With r2SCAN+D3(BJ), we obtain for copper on the calcium site (site 3 of 3) in rhombohedral Ca3SiO5 (#160) (1 in 9) a cell spin magnetic moment of 1 μB and a largest atomic spin magnetic moment of 0.569 μB.